crystal & symmetry & theory & result \\
\hline
monoclinic La2Ir2Zn3 & C2/m, monoclinic & r2SCAN & elastic stiffness constant C44 62.5 GPa; elastic stiffness constant C55 44.4 GPa; elastic stiffness constant C66 26.5 GPa; elastic stiffness constant C15 0.3 GPa; elastic stiffness constant C25 4.5 GPa; elastic stiffness constant C35 16.4 GPa \\
triclinic Ga11O15N & P1, triclinic & r2SCAN & elastic stiffness constant C45 -0.9 GPa; elastic stiffness constant C46 8.8 GPa; elastic stiffness constant C56 0.2 GPa \\
monoclinic MgSc2Zr3N6 & C2/m, monoclinic & r2SCAN & elastic stiffness constant C44 163 GPa; elastic stiffness constant C55 165 GPa; elastic stiffness constant C66 168 GPa; elastic stiffness constant C15 1.8 GPa; elastic stiffness constant C25 1.7 GPa; elastic stiffness constant C35 10.2 GPa \\
K2CeSc2Se6 & C2/m & r²SCAN+rVV10 & elastic stiffness constant C46 6.8 GPa \\
orthorhombic MnAl6 & Cmcm, orthorhombic & r2SCAN & elastic stiffness constant C11 227 GPa; elastic stiffness constant C12 28.5 GPa; elastic stiffness constant C13 38.0 GPa; elastic stiffness constant C22 183 GPa; elastic stiffness constant C23 61.6 GPa; elastic stiffness constant C33 157 GPa \\
hexagonal Ta2BP & P63/mmc, hexagonal & r2SCAN & elastic stiffness constant C11 385 GPa; elastic stiffness constant C12 125 GPa; elastic stiffness constant C13 160 GPa; elastic stiffness constant C33 444 GPa; elastic stiffness constant C44 224 GPa \\
rhombohedral Sc3HfFe8 & R3m, rhombohedral & r2SCAN & elastic stiffness constant C11 248 GPa; elastic stiffness constant C12 86.1 GPa; elastic stiffness constant C13 78.3 GPa; elastic stiffness constant C33 255 GPa; elastic stiffness constant C44 72.3 GPa; elastic stiffness constant C14 -11.4 GPa \\
U2SiO8·2H2O & Fddd & r2SCAN & elastic stiffness constant C11 77.8 GPa; elastic stiffness constant C12 47.1 GPa; elastic stiffness constant C13 32.8 GPa; elastic stiffness constant C22 115 GPa; elastic stiffness constant C23 44.1 GPa; elastic stiffness constant C33 124 GPa \\
CaZn2Si2O7·H2O & Aea2 & r2SCAN & elastic stiffness constant C44 42.2 GPa; elastic stiffness constant C55 48.1 GPa; elastic stiffness constant C66 37.1 GPa \\
Sc2Pt4GaSn & Amm2 & r2SCAN & elastic stiffness constant C11 294 GPa; elastic stiffness constant C12 113 GPa; elastic stiffness constant C13 132 GPa; elastic stiffness constant C22 173 GPa; elastic stiffness constant C23 124 GPa; elastic stiffness constant C33 169 GPa \\
orthorhombic Sr4AuGa3 & Pmm2, orthorhombic & r2SCAN & elastic stiffness constant C44 19.3 GPa; elastic stiffness constant C55 13.3 GPa; elastic stiffness constant C66 19.9 GPa \\
Ba3YIn4 & P4/mmm & r2SCAN & elastic stiffness constant C11 37.6 GPa; elastic stiffness constant C12 26.1 GPa; elastic stiffness constant C13 27.0 GPa; elastic stiffness constant C33 43.4 GPa; elastic stiffness constant C44 25.8 GPa; elastic stiffness constant C66 30.5 GPa \\